DFT results

| crystal | space group | system | functional | surface energy [J m⁻²] |
|---|---|---|---|---|
| Sr2Th4H13 | Pmm2, no. 25 | (013) surface | r2SCAN | 0.82 |
| MnFeB | C2/m, no. 12 | (20-1) surface | r2SCAN | 2.44 |